DFT results

DFT-r2SCAN predicts that W₂Fe₃Co (space group P6₃/mmc) has a theoretical band-gap energy (incl. SOC) of 0.00 eV.